{"formula": "amorphous HfO2 with 6.7×10¹⁴ OH/cm²", "case": "reaction O-H* + Hf(NMe2)4 → O-Hf(NMe2)3* + HNMe2 (Hf(NMe2)4 = tetrakis(dimethylamido)hafnium) at a full inhibitor layer of (dimethylamino)trimethylsilane (bound by SiMe3(NMe2) + H* → SiC3H9* + C2H7N; 2.5 per nm²), less one molecule per cell,, 1.19 nm² supercell, gas pressure 10 Pa", "xc": "transition-state theory on optB88-vdW//r2SCAN+rVV10", "remark": "not checked against measurements; from a constrained structure, not a true saddle; one patch of a glass that a learned potential made; with estimated vibrations", "lg(r_net / s⁻¹) per site, competing pathways excluded, T = 150 °C": 4.1, "lg(r_net / s⁻¹) per site, competing pathways excluded, T = 250 °C": 4.0, "lg(r_net / s⁻¹) per site, competing pathways excluded, T = 350 °C": 2.9}
{"formula": "Si–Cl bond cleavage in Si(OH)3-Cl via acid hydrolysis with H3O⁺ in water", "case": "explicit solvation by 3 further H2O, 1 mol dm⁻³ etchant, by an associative mechanism", "xc": "DLPNO-CCSD(T)/CBS//B3LYP-D4 plus ωB97M-V/SMD solvation", "remark": "this method missed its lab check; probably too high, as the hydronium must stay beside the bond", "free energy of activation ΔG_act (25 °C, max. rise from reactants or any prior minimum) [kJ/mol]": 70.1, "per-bond log10 TST rate (rate in s⁻¹) for 1 M etchant at T = 25 °C": 0.5}
{"formula": "amorphous Ga-Zn-O with Ga:Zn = 2:1", "case": "O atom (neighbours Ga at 1.84 Å (which has 4 O), Ga at 1.86 Å (4 O), Ga at 2.03 Å (5 O); 2.8 Å from the defect) at interstitial H (charge -1; as H on metal; nearest metals Ga at 1.6 Å, Zn at 1.8 Å, Ga at 2.9 Å, Ga at 3.2 Å and Zn at 3.2 Å)", "xc": "r²SCAN", "remark": "such values missed their lab check; a learned potential made the glass; usually not the lowest form at this charge; includes a lasting rearrangement of the glass", "C_Q(¹⁷O) [MHz]": 4.71, "quadrupolar asymmetry parameter ηQ": 0.81}
{"formula": "hexagonal La2O3", "sg": "P-3m1, #164", "case": "H hopping between interstitial positions, path: the lowest for long-range travel within one plane, charge -1", "xc": "r²SCAN", "remark": "not checked against measurements", "Em [eV]": 1.30, "migration volume ΔVm = ∂Em/∂P [Å³]": 11.6, "dE_m/dε for in-plane biaxial strain, (001) plane (ε > 0 in tension) [meV/%]": 62, "(∂Em/∂ε)_min over orientations, uniaxial stress along [100], tension positive [meV/%]": -83, "largest (most positive) strain coefficient of the migration energy among orientations, under uniaxial tension along [100] [meV/%]": 60}
{"formula": "normal Ge–Ge bond close to the interface between a nitrided GeO2 film and a (001)-oriented Ge substrate", "case": "1.1 Å into the Ge from interface 2, total charge 0, reaction: among the atoms of Ge-Ge + H2O, a step that breaks Ge-Ge and O-H and forms Ge-H and Ge-H", "xc": "RPBE", "remark": "one path at one site in one model; a more direct path may be much lower; not checked against measurements", "transition-state energy, ETS, with the bare neutral site and H2O in the gas phase as the energy zero [eV]": 2.76}
{"formula": "isolated system of one neutral magnesium atom and one neutral lutetium atom", "case": "in the lowest electronic state located", "xc": "scalar-relativistic r2SCAN", "energy separation of the two lowest-lying electronic configurations found at an internuclear distance of 1.3 Å [eV]": 0.14, "energy separation of the two lowest-lying electronic configurations found at an internuclear distance of 1.4 Å [eV]": 0.16, "energy separation of the two lowest-lying electronic configurations found at an internuclear distance of 1.5 Å [eV]": 0.36, "energy separation of the two lowest-lying electronic configurations found at an internuclear distance of 1.6 Å [eV]": 0.40, "energy separation of the two lowest-lying electronic configurations found at an internuclear distance of 1.8 Å [eV]": 0.59, "energy separation of the two lowest-lying electronic configurations found at an internuclear distance of 2 Å [eV]": 0.90}
{"formula": "hexagonal TaB2", "sg": "P6/mmm, #191", "case": "Cu atom occupying a B lattice site", "xc": "PBEsol on r2SCAN geometries", "remark": "not checked against measurements", "dissolution energy of Cu with elemental bulk Cu and B as reference states [eV]": 1.09}
{"formula": "perovskite (SrTiO3)_4 containing 1 substitutional Hf at Ti positions", "case": "(001) film, -3% biaxial strain, space group P4, pseudocubic axes with a ≤ b, single domain, T = 0 K, constant strain", "xc": "GGA-PBEsol", "remark": "the same calculation in r2SCAN+rVV10 missed its lab check; for one orientation of the dopants; the cell is polar, so this may be a frozen ferroelectric's response; omits the quantum motion that keeps real SrTiO3 non-polar", "through-thickness large-signal dielectric constant κ for a ±1 MV/cm field swing": 41.1, "field-induced polarization perpendicular to the film at 1 MV/cm, for the stiffer field polarity [μC cm⁻²]": 3.41, "stored energy density at an out-of-plane field of 1 MV/cm in the stiffer direction [J/cm³]": 1.68}